Computed values

Experimentally, NaCl (Fm-3m) has a formation enthalpy of -411.3 kJ/mol (cubic, 298 K).
Task: estimate the MACE-MPA-0 (machine-learned potential) result for sodium chloride.
Answer: formation energy per atom -1.91 eV atom⁻¹